{"formula": "CH2CH(O)CCH* + O* → CHCCH(CH)O* + OH* step on the (100) surface of Rh", "xc": "RPBE//rev-vdW-DF2", "remark": "not checked against measurements", "reaction energy E_rxn, non-interacting separate adsorbates [eV]": -0.09}
{"formula": "MoO2Cl2 on the hydroxylated MgO(111) surface (bridging OH, 13.1 per nm²)", "case": "coverage 1.09 per nm², intact", "xc": "ωB97M-V//r2SCAN+rVV10", "remark": "not checked against measurements; a bond of the surface opens", "adsorbate binding energy Eb (more negative = stronger binding) [eV]": -1.22}
{"formula": "hexagonal La2O3", "sg": "P-3m1", "case": "N–H defect pair (N_O–H_i), charge -1, spin 1/2, on the O site with 6 La at a mean 2.73 Å, about C3v symmetry, nucleus: O with 4 La at 2.30 to 2.42 Å and 1 H at 2.64 Å, 2.64 Å from the atom with the most spin, mean of 3 alike", "xc": "PBEsol on HSE06 geometries", "remark": "this charge is never the stable one", "Fermi contact hyperfine coupling a_iso of ¹⁷O [MHz]": -0.57, "¹⁷O anisotropic hfi parameter (A∥ − a)/2 [MHz]": -3.01, "nuclear quadrupole coupling constant of ¹⁷O [MHz]": 0.85, "spin-up minus spin-down electron count in the atom's Voronoi cell [electrons]": 0.039}
{"formula": "intermediate of the gas-phase ligand exchange Ir(EtCp)(cod) + AlCl3 → Ir(cod)Cl + Al(EtCp)Cl2", "case": "singlet, with both the old and the new bonds; cod: 1,5-cyclooctadiene", "xc": "PBE0-D3(BJ)//ωB97X-D3(BJ)", "remark": "not checked against measurements", "ΔH_298 with respect to the isolated reactants [kJ mol⁻¹]": -34.2}
{"formula": "BN", "sg": "F-43m", "case": "interstitial Au, in the lowest form on its migration path", "xc": "r2SCAN", "remark": "not checked against measurements", "minimum eigenvalue of the elastic dipole tensor P(q = +1), electron chemical potential at the VBM (positive for a defect that expands the host) [eV]": 47.2, "middle of the three eigenvalues of the elastic dipole P, charge state q = +1, Fermi level pinned at the VBM, P > 0 for expansion [eV]": 49.8, "largest principal value of the elastic dipole tensor in charge state +1 with the Fermi level at the VBM (positive for lattice expansion) [eV]": 83.6}
{"formula": "Ru(Me-amd) adsorbed on Ru(10-15) precovered with 13.3 O per nm²", "case": "1.35 nm² cell, Me-amd: N,N'-dimethylacetamidinate", "xc": "optB88-vdW//rev-vdW-DF2", "remark": "the same calculation in rev-vdW-DF2 missed its lab check on clean surfaces; the layer rearranges into a higher form than its reference, and a lower one may exist; the search may have missed a lower arrangement of the layer", "formation energy ΔEf with respect to solid ruthenium and gaseous CH4, NH3 and H2 [eV]": 3.99}
{"formula": "baddeleyite-type HfO2", "case": "Lu–Ti defect pair (LuHf–TiHf), charge +1, spin 1, about C1 symmetry, nucleus: Lu with 7 O at 2.14 to 2.30 Å, part of the defect, 3.88 Å from the atom with the most spin", "xc": "r2SCAN on HSE06 geometries", "spin-up minus spin-down electron count in the atom's Voronoi cell [electrons]": 0.007}
{"formula": "zircon (ZrSiO4)", "case": "Y–vacancy defect pair (YZr–VO), in its lowest form at each charge", "xc": "r2SCAN", "remark": "not checked against measurements", "trace of the relaxation volume tensor for q = +1, EF at the VBM [Å3]": 7.6, "relaxation volume ΔV_rel of the +1 charge state, Fermi energy at the conduction band edge [Å3]": 12.0, "strain derivative of the defect formation energy, dE_f/dε, for biaxial tension in the (001) plane, q = +1, EF at the VBM [meV/%]": -110, "strain derivative of the defect formation energy for uniaxial stress along [100] (tensile strain positive), charge state +1, EF at the VBM, minimum over defect orientations [meV/%]": -103, "strain coefficient of the formation energy (tension positive) for uniaxial loading along [100] with free lateral relaxation, most positive over orientations, charge +1, Fermi level at EV [meV/%]": -2}
{"formula": "beta-Ga2O3", "sg": "C2/m", "case": "vanadium (V, which isn't a vacancy) on Ga's site, in its lowest form at each charge", "xc": "HSE06", "remark": "not checked against measurements", "variation in defect formation energy with Fermi level at the top of the valence band, charge state +2, isotropic volume change of -1.5% [meV]": 38, "variation in defect formation energy with Fermi level at the top of the valence band, charge state +2, isotropic volume change of +1.5% [meV]": -43, "change in defect formation energy at -2% biaxial strain in the (001) plane for charge state +2, with the Fermi level at the VBM [meV]": 76, "change in defect formation energy at +2% biaxial strain in the (001) plane for charge state +2, with the Fermi level at the VBM [meV]": 79, "formation energy change ΔE_form at the VBM for defect charge +2 (uniaxial stress ∥ [100], -1% strain) [meV]": 17, "formation energy change ΔE_form at the VBM for defect charge +2 (uniaxial stress ∥ [100], +1% strain) [meV]": -19}
{"formula": "α-Al2O3", "sg": "R-3c", "case": "Mg–Zr defect pair (MgAl–ZrAl), charge -1, spin 1/2, about C1 symmetry, nucleus: O with 3 Al at 1.80 to 1.95 Å and 1 Zr at 2.09 Å, 2.09 Å from the atom with the most spin", "xc": "HSE06", "Fermi contact hyperfine coupling a_iso of ¹⁷O [MHz]": 0.25, "¹⁷O anisotropic hfi parameter (A∥ − a)/2 [MHz]": -5.86, "nuclear quadrupole coupling constant of ¹⁷O [MHz]": 2.31, "asymmetry parameter of the electric-field-gradient (EFG) tensor": 0.33, "spin-up minus spin-down electron count in the atom's Voronoi cell [electrons]": 0.065, "atomic p spin population ρp (PAW sphere) [electrons]": 0.014}
{"formula": "gas-phase proton-transfer reaction RuOF3I + HI → RuOF2I2 + HF", "xc": "CCSD(T)//ωB97X-D3(BJ)", "remark": "the same calculation in ωB97M-V missed its lab check on activation energies; its basis overbinds saddles with such heavy atoms, so the barrier is probably too low", "298 K activation enthalpy for the singlet channel measured from the separated-reactant asymptote [kJ mol⁻¹]": 22.2}
{"formula": "surface reaction HCOOH_ads → HCOO_ads + H_ads on Mo(110) with 3.6 × 10¹⁴ cm⁻² of preadsorbed PF3", "case": "1.12 nm² cell", "xc": "RPBE//rev-vdW-DF2", "ETS − EIS, with the adsorbed reactant as initial state [eV]": 0.60, "reverse barrier referenced to the products adsorbed separately [eV]": 1.74, "transition-state energy relative to that on the clean surface, both referenced to the gas phase [eV]": 0.00}
{"formula": "clean anatase TiO2(101)", "case": "Cl atom (bonded to Mo, and to Ti of the surface; Cl-Mo 2.86 Å, Cl-surface Ti 2.39 Å) of intact adsorbed MoOCl4, coverage 0.86 per nm²", "xc": "r2SCAN ΔSCF on r2SCAN+rVV10 geometries", "remark": "its lab check passed, but had no case like this; partly dissociated, with a bond stretched by over 18%; at best metastable, as a reacted form is lower", "Cl 2p3/2 binding energy (referenced to the vacuum level of the adsorbate-free surface, calibrated to one measured line) [eV]": 203.34}
{"formula": "near-interfacial V_O (H added) in HfO2/Si(001)", "case": "2.7 Å into the amorphous HfO2 from interface 1, the upper (001) face of Si against HfO2", "xc": "HSE06", "remark": "one site in one model; the passivant doesn't stay bonded at the defect; its depth differs with its charge", "total spin moment in charge state +3 [μ_B]": 0.00, "H–O bond length, the shortest bond of the H atom, in charge state +3 [Å]": 0.982, "q_IAO(H), charge state +3 [e]": 0.38}
{"formula": "a single In adatom on bare CoSi2(111), ending in a Si-Co-Si trilayer", "xc": "r2SCAN+rVV10", "remark": "this method missed its lab check on metal adatoms", "atomic adsorption energy with respect to the isolated atom (negative means binding) [eV]": -3.468}
{"formula": "clean (0001) surface of cobalt", "case": "surface Co atom (bonded to 9 Co, and to Ge of the adsorbate; level with the adsorbate-free surface's top heavy atom) beside the adsorbed product of the step GeH4 → GeH3* + H*, coverage 1.19 per nm²", "xc": "RPBE ΔSCF on r2SCAN+rVV10 geometries", "remark": "its lab check passed, but had no case like this; the product may have lower forms; about the mean of a spin-split line", "Co 2p3/2 CLS relative to the substrate component [eV]": -0.16}